{"formula": "amorphous Si3N4 with 4.3 NH2 and 4.3 NH per nm²", "case": "reaction [CH3O3S]* + MoO2Cl2 → Cl* + [CH3O3S]MoO2Cl at a full inhibitor layer of methanesulfonic acid (bound by MeSO3H + NH2* → CH3SO3* + NH3; 3.4 per nm²), 1.16 nm² cell", "xc": "r²SCAN+rVV10", "remark": "not checked against measurements; from a constrained structure, not a true saddle; its edge-sharing tetrahedra may be unusually reactive; one patch of a glass that a learned potential made; the slab has a lower form", "transition-state energy relative to the separated reactants [eV]": 1.63, "ΔE‡ (from the adsorbed state) [eV]": 2.43}
{"formula": "a-SiO2 slab with 4.1 surface OH per nm²", "case": "reaction [C4H10O2Si]H* + MoO2Cl2 → [C4H10O2Si]MoO2Cl* + HCl at a full inhibitor layer of butyltrihydroxysilane (bound by Si(nBu)(OH)3 + H* → SiC4H11O2* + H2O; 2.8 per nm²), 1.45 nm² cell", "xc": "optB88-vdW//r²SCAN+rVV10", "remark": "not checked against measurements; one patch of a glass that a learned potential made; the slab has a lower form", "transition-state energy relative to the separated reactants [eV]": -0.34, "ΔE‡ (from the adsorbed state) [eV]": 0.71, "reaction energy to the adsorbed products, relative to the separated reactants [eV]": -0.52, "reaction energy including product desorption, relative to the separated reactants [eV]": -0.22}
{"formula": "Ru (0001), bare", "case": "reaction Hf(NEtMe)4 → C12H31HfN4* + H* (by C-H scission; Hf(NEtMe)4 = tetrakis(ethylmethylamido)hafnium) at a full inhibitor layer of ethanol (bound by EtOH → C2H5O* + ½ H2; 5.7 per nm²), 1.57 nm² cell", "xc": "rev-vdW-DF2//r²SCAN+rVV10", "remark": "not checked against measurements; an unconfirmed saddle; the inhibitors move aside, over an unknown barrier", "transition-state energy relative to the separated reactants [eV]": 1.31, "ΔE‡ (from the adsorbed state) [eV]": 1.91, "inhibitor-induced shift in transition-state energy (inhibited minus uninhibited surface, each at its best site) [eV]": 4.01}
{"formula": "a-Al2O3 slab with 7.2 surface OH per nm²", "case": "reaction Mo(CO)6 → Mo(CO)5* + CO at a full inhibitor layer of bis(dimethylamino)dimethylsilane (bound by SiMe2(NMe2)2 + H* → SiC4H12N* + C2H7N; 1.8 per nm²), 1.11 nm² cell", "xc": "optB88-vdW//r²SCAN+rVV10", "remark": "not checked against measurements; one patch of a glass that a learned potential made; the slab has a lower form", "transition-state energy relative to the separated reactants [eV]": 0.82, "ΔE‡ (from the adsorbed state) [eV]": 1.53, "reaction energy to the adsorbed products, relative to the separated reactants [eV]": 0.19, "reaction energy including product desorption, relative to the separated reactants [eV]": 0.51}
{"formula": "W (110), bare", "case": "reaction HfCp(NMe2)3 → C11H22HfN3* + H* (by C-H scission; HfCp(NMe2)3 = (cyclopentadienyl)tris(dimethylamido)hafnium) at a full inhibitor layer of methanesulfonic acid (bound by MeSO3H → CH3SO3* + ½ H2; 6.1 per nm²), 1.48 nm² cell", "xc": "optB88-vdW//r²SCAN+rVV10", "remark": "not checked against measurements; an inhibitor lifts off the surface, over an unknown barrier; an unconfirmed saddle; includes a rearrangement of the surface; the inhibitors move aside, over an unknown barrier", "transition-state energy relative to the separated reactants [eV]": 0.32, "ΔE‡ (from the adsorbed state) [eV]": 1.33, "inhibitor-induced shift in transition-state energy (inhibited minus uninhibited surface, each at its best site) [eV]": 2.84}
{"formula": "a-HfO2 slab with 6.7 surface OH per nm²", "case": "reaction [C6H5S]* + Hf(NMe2)4 → NMe2* + [C6H5S]Hf(NMe2)3 (Hf(NMe2)4 = tetrakis(dimethylamido)hafnium) at a full inhibitor layer of benzenethiol (bound by PhSH + OH* → C6H5S* + H2O; 4.2 per nm²), less one molecule per cell,, 1.19 nm² cell", "xc": "optB88-vdW//r²SCAN+rVV10", "remark": "not checked against measurements; from a constrained structure, not a true saddle; one patch of a glass that a learned potential made; the true top may be higher", "transition-state energy relative to the separated reactants [eV]": -0.91, "ΔE‡ (from the adsorbed state) [eV]": 0.24}
{"formula": "amorphous WO3 surface bearing 4.1 OH groups per square nanometer, a model of the native oxide on W metal", "case": "reaction [C4H12NSi]H* + Ru(EtCp)2 → [C4H12NSi]Ru(EtCp)* + EtCpH (Ru(EtCp)2 = bis(ethylcyclopentadienyl)ruthenium) at a full inhibitor layer of bis(dimethylamino)dimethylsilane (bound by SiMe2(NMe2)2 + 2 H* → SiC4H13N* + C2H7N; 2.0 per nm²), 1.46 nm² cell", "xc": "HSE06-D3(BJ)//r²SCAN+rVV10", "remark": "not checked against measurements; a structure isn't fully relaxed; from a constrained structure, not a true saddle; one patch of a glass that a learned potential made", "transition-state energy relative to the separated reactants [eV]": 4.24, "ΔE‡ (from the adsorbed state) [eV]": 5.12}
{"formula": "bare Cu(111)", "case": "reaction MoCl5 → MoCl4* + Cl* at a full inhibitor layer of butylphosphonic acid (bound by BuPO3H2 → PC4H10O3* + ½ H2; 5.4 per nm²), less one molecule per cell,, 1.48 nm² cell", "xc": "optB88-vdW//r²SCAN+rVV10", "remark": "not checked against measurements; from a constrained structure, not a true saddle; the inhibitors move aside, over an unknown barrier; the reference layer relaxed to a lower form; the top may be a constrained point on the way into the layer", "transition-state energy relative to the separated reactants [eV]": 0.15, "inhibitor-induced shift in transition-state energy (inhibited minus uninhibited surface, each at its best site) [eV]": 2.59}